FeB-type HfSi(010) with a flat, clean surface, primitive surface cell
functional: r2SCAN + Boltzmann transport
remark: this method missed its lab check on pure metals
diffuse scattering fraction 1 - p (0 for specular scattering): 0.337
current-direction-averaged slope of film resistivity versus inverse thickness per surface, thick-film limit: 22.08 μΩ cm nm
(ρ_film − ρ0)·t/2 for a thick film with two identical surfaces, j ∥ [001]: 26.41 μΩ cm nm
(ρ_film − ρ0)·t/2 for a thick film with two identical surfaces, j ∥ [100]: 17.61 μΩ cm nm
pre-relaxation diffuseness 1 - p of electron scattering (0 if perfectly specular): 0.340
(ρ − ρ_bulk)·d per surface of a thick film in the fully diffuse limit: 65.42 μΩ cm nm

aqueous ligand substitution [HfF3(OH)(H2O)2] + HF → [HfF4(H2O)2] + H2O
functional: PBE0-D3(BJ)/SMD//B3LYP-D4 with no outer waters
remark: not checked against measurements, and ωB97M-V/SMD's mean absolute error on binding constants is 8.1 log units
log_10 K (25 °C): 10.2

electron-impact dissociative attachment of LaCl2I gas forming LaClI and Cl⁻
functional: CCSD(T)//ωB97X-D3(BJ)
remark: not checked against measurements
thermochemical threshold at 0 K: 1.75 eV

hexagonal zirconium boride (space group P6/mmm), vacancy-mediated tungsten diffusion, on Zr's site, paired with a vacancy of Zr
functional: optB86b-vdW on r2SCAN geometries
remark: not checked against measurements; activation energies built on it missed their lab check
barrier to migration parallel to the (001) plane: 6.73 eV
upper bound on the 3D migration barrier: 8.42 eV
highest saddle-point energy for solute jumps, relative to the most stable solute–vacancy pair: 6.73 eV

monoclinic AlCu (space group C2/m), aluminum antisite on the copper site, the 2a Cu site, cell with β = 125°
functional: RPBE + defect scattering theory
remark: not checked against measurements
orientationally averaged specific residual resistivity (dilute limit): 2.87 μΩ cm per at.%

Al(OH)2⁻ + H dissociation channel of isolated AlH(OH)2⁻
functional: ωB97M-V//ωB97X-D3(BJ)
remark: not checked against measurements; the ion is at best metastable
D(0 K): 2.08 eV

hydroxylated m-ZrO2(-111) with 4.5 bridging OH/nm², reaction Hf(OtBu)4 → Hf(OtBu)3* + OtBu* (Hf(OtBu)4 = tetrakis(tert-butoxo)hafnium), 1.33 nm² cell
functional: rev-vdW-DF2//r2SCAN+rVV10
remark: r2SCAN+rVV10 missed its lab check on barriers; a lower path may exist; crowded by its periodic images; the saddle may be that of another motion
ETS − E(separated reactants): -0.95 eV

Si-terminated (111) face of cubic fluorite-type NiSi2 with an isolated H adatom in each surface cell, cut with its top layer 0.78 Å above the next (Ni) layer, 151 Å² surface cell
functional: r2SCAN + Boltzmann transport
remark: this method missed its lab check on pure metals
diffuse scattering fraction 1 - p (0 for specular scattering): 0.510
thickness-normalized surface resistivity contribution, Δρ·t per surface, thick film: 15.46 μΩ cm nm
cross section for diffuse scattering per defect: 2.2 Å²
increase in ρt over the clean surface, normalized to 1 defect per nm²: 0.66 μΩ cm nm

ceria (CeO2) (space group Fm-3m), interstitial Zn, in the growth that favours it most, with chemical potentials relative to the elements of 0 eV for Zn
functional: r2SCAN with HSE06 band edges + a polaron self-interaction correction
remark: a lower state may be missing; not checked against measurements
defect formation energy at the valence band maximum (q = +1): 0.12 eV

product complex of the gas-phase ligand exchange IrCp(CO)2 + Al(CH3)3 → Ir(CH3)(CO)2 + Al(CH3)2Cp, singlet
functional: r2SCAN-D4//ωB97X-D3(BJ)
remark: not checked against measurements
relative enthalpy at 298 K (vs. separated reactants): -20.6 kJ mol⁻¹

gas-phase NH3 activation by CuI through oxidative addition to yield CuH(NH2)I
functional: transition-state theory with Eckart tunneling on ωB97M-V//ωB97X-D3(BJ)
remark: this method missed its lab check on rates; needs a change of spin, so may be far slower; may be far slower at low pressure; the pair may be trapped as a complex; a path in another spin may be far faster
log10 of the high-pressure rate constant k∞ (cm³ molecule⁻¹ s⁻¹) on the triplet potential energy surface at T = 100 °C: -51.8
log10 of the high-pressure rate constant k∞ (cm³ molecule⁻¹ s⁻¹) on the triplet potential energy surface at T = 200 °C: -43.5
log10 of the high-pressure rate constant k∞ (cm³ molecule⁻¹ s⁻¹) on the triplet potential energy surface at T = 300 °C: -37.9
log10 of the high-pressure rate constant k∞ (cm³ molecule⁻¹ s⁻¹) on the triplet potential energy surface at T = 400 °C: -34.0

gas-phase dissociation CuCp(C2Me2)⁺ → Cu(C2Me2) + Cp⁺, C2Me2: 2-butyne
functional: ωB97M-V//ωB97X-D3(BJ)
remark: not checked against measurements
D(0 K): 4.96 eV

InGaZnO4 (space group P2/m), Zn on Ga's site next to Zn on Ga's site, Ga and Zn ordered in rows, charge +1, spin 3/2, about Cs symmetry, nucleus: Ga with 5 O at 1.84 to 2.15 Å, 3.97 Å from the atom with the most spin, mean of 2 alike
functional: DFT-HSE06
spin density integrated over the atom's Voronoi cell: -0.010 electrons
s-orbital spin population in the atom's PAW sphere: -0.004 electrons
integrated p spin density inside the atomic PAW sphere: -0.009 electrons
d-orbital spin population in the atom's PAW sphere: -0.001 electrons

hcp cobalt metal, vacancy-assisted diffusion of substitutional tantalum on cobalt sites, path: the lowest for long-range travel
functional: DFT-PBEsol
barrier height for migration: 1.21 eV

second transition state in the aqueous cleavage of the Si-O bond of SiF3-OSi(OH)3 (a cluster model of SiO2) by NH2OH (by its O), 3 further explicit waters, etchant at 1 mol/L, associative path; at this point: Si-O forms
functional: ωB97M-V/SMD//B3LYP-D4
Si-O WBO (bond to leaving group): 0.64
central Si atomic charge (IAO): 2.00 e
IAO atomic charge on the departing O atom: -1.03 e
WBI(Si–O, forming): 0.07

diamond (carbon), silver interstitial
functional: DFT-HSE06
remark: a lower state may be missing; not converged with the cell's size; less sure for a partly filled d or f shell; the host's gap may be too narrow; this method missed its lab check
donor level (+1/0) above Ev: 2.17 eV
donor level (+1/0) below Ec: 3.13 eV
acceptor level (0/−1) above Ev: 3.57 eV
acceptor level (0/−1) below Ec: 1.73 eV

diamond cubic elemental silicon, selenium-vacancy complex, charge +1, spin 1/2, about Cs symmetry, nucleus: Si with 4 Si at 2.36 Å, 3.81 Å from the atom with the most spin
functional: r2SCAN on HSE06 geometries
spin density integrated over the atom's Voronoi cell: 0.036 electrons

fcc rhodium (221) with a clean, smooth surface, primitive surface cell
functional: DFT-r2SCAN
remark: not checked against measurements
fraction of electrons reflected into a different band: 0.41

AlMe3 adsorbed on AlN(10-10), with one NH2 on each top Al and one H on each top N, coverage 1.08 per nm², intact
functional: ωB97M-V//r2SCAN+rVV10
remark: not checked against measurements; counts from the monomer, though the vapour can be largely dimers
Ead (negative values indicate attraction to the surface): -1.46 eV

gas-phase dissociative ionization e⁻ + MeCH=NH → CH3CNH + H⁺ + 2 e⁻, parent molecule: ethanimine
functional: ωB97M-V//ωB97X-D3(BJ)
thermochemical threshold at 0 K: 17.49 eV

a Si dangling bond (backed by two Ge and one Si) near the interface of HfO2/SiO2 on Si0.75Ge0.25(001) strained to Si, 0.6 Å into the Si0.75Ge0.25 from interface 4, the lower (001) face of Si0.75Ge0.25 against SiO2, total charge +1, reaction: Si-H + H in a bond of the channel → bare Si + H2
functional: HISS + transition-state theory with a kT/h prefactor
remark: one path at one site in one model; an end point may not be fully relaxed; the path dips below its end; the same calculation in HSE06 missed its lab check
log10 of the ZPE-corrected reverse rate constant in s⁻¹ at 125 °C: 10.4
log10 of the ZPE-corrected reverse rate constant in s⁻¹ at 400 °C: 11.6

the first transition state in the aqueous oxidation of the Si-H bond of SiH2(GeH3)-H (a cluster model of SiGe) by peracetic acid, 3 further explicit waters, etchant at 1 mol/L, multistep oxidation; at this point: Si-O forms and 2 H transfers
functional: ωB97M-V/SMD//B3LYP-D4
Si-H WBO (bond to leaving group): 0.89
central Si atomic charge (IAO): 0.63 e
IAO atomic charge on the departing H atom: -0.18 e
WBI(Si–O, forming): 0.29

Al (single atom) / free-standing pristine 1L 1H-WS2, where it lands
functional: r2SCAN+rVV10
remark: this method missed its lab check
d⊥ from the sheet mid-plane: 3.34 Å

hydroxylated monoclinic HfO2(-111), with 2.3 terminal OH and 2.3 bridging OH per nm², Si atom (bonded to 3 H and N, and to O of the surface) of intact adsorbed SiH3(NiPr2), coverage 0.76 per nm²
functional: r2SCAN on r2SCAN+rVV10 geometries
ground-state q_Bader(Si): 2.87 e
Q_Bader of Si (final state, incl. core-hole charge): 2.35 e
Bader electrons gained by the adsorbate upon core-hole creation (overestimates the charge transfer): 0.33

gaseous SiS2, name: silicon disulfide
functional: r2SCAN-D4//ωB97X-D3(BJ)
adiabatic ionisation potential (AIP): 10.08 eV

near-interfacial H_i defect in an a-HfO2/a-SiO2 stack, 4.0 Å into the amorphous SiO2 from interface 2, bonded to 1 O at charge +1, bonded to 1 Si at charge -1
functional: DFT-HSE06
remark: one site in one model; a metastable level; includes a wider rearrangement of the stack; its depth differs with its charge; this method missed its lab check
(0/-1) charge transition level above the VBM of amorphous HfO2: 3.05 eV
Ec − E(0/-1), amorphous HfO2: 2.51 eV
(0/-1) charge transition level above the VBM of amorphous SiO2: 3.56 eV
Ec − E(0/-1), amorphous SiO2: 3.91 eV

bare (0001)-oriented ruthenium surface, surface Ru atom (bonded to 9 Ru, and to O of the adsorbate; level with the adsorbate-free surface's top heavy atom) beside intact adsorbed EtOH, coverage 0.99 per nm²
functional: r2SCAN on r2SCAN+rVV10 geometries
ground-state q_Bader(Ru): 0.11 e
Q_Bader of Ru (final state, incl. core-hole charge): -0.17 e

amorphous Si3N4 with 4.3 NH2 and 4.3 NH per nm², bis(ethylcyclopentadienyl)ruthenium adsorbed on a full inhibitor layer of dichlorodimethylsilane (bound by SiMe2Cl2 + H* → SiC2H6Cl* + HCl; 2.6 per nm²), 1.16 nm² cell
functional: r2SCAN+rVV10
remark: not checked against measurements; one patch of a glass that a learned potential made; the slab has a lower form
energy change on adsorption of the intact molecule (negative if bound): -0.82 eV

A15 AlMo3, r2SCAN structure
functional: HSE06 + Boltzmann transport with a constant mean free path
remark: the same calculation in r2SCAN missed its lab check; the mean Hall coefficient's sign depends on the scattering that is assumed
weak-field ordinary Hall coefficient at 295 K: -2.03 ×10⁻¹⁰ m³/C

isolated Sc⁰–Co⁰ atom pair, lowest electronic state found, head-on collision, by centre-of-mass energy
functional: scalar-relativistic r2SCAN
remark: not checked against measurements
minimum approach distance at an energy of 300 eV: 0.691 Å
minimum approach distance at an energy of 1000 eV: 0.507 Å
minimum approach distance at an energy of 3000 eV: 0.3403 Å

the gas-phase reaction TiCpCl3 → TiCl3 + Cp
functional: a collision-limit estimate on CCSD(T)//PBE0-D3(BJ)
remark: not checked against measurements
log10 k∞ (s⁻¹), upper bound, 200 °C: -15.3
log10 k∞ (s⁻¹), upper bound, 300 °C: -9.0
log10 k∞ (s⁻¹), upper bound, 400 °C: -4.6

reaction Ta(CO)* → Ta* + CO* on N-terminated ε-TaN(10-11)
functional: rev-vdW-DF2
length of the breaking Ta-C bond in the transition state: 3.25 Å
absolute value of the transition-state imaginary frequency, frozen slab: 53 cm⁻¹
q_Bader(ads) at the TS: 0.21 e
ZPE(TS) − ZPE(reactant state): -0.02 eV